Simulation summary

At the LAK level, WZrN (space group P4/nmm) (remark: doubtful: it includes the strain energy of another functional's geometry) shows a formation enthalpy of -0.12 eV/atom.